Calculated properties

1. LiCoMnO$_{4}$ (Imma): DFT (r2SCAN) energy gain of the most stable spin configuration, collinear or otherwise, over ferromagnetic alignment 3 meV per magnetic atom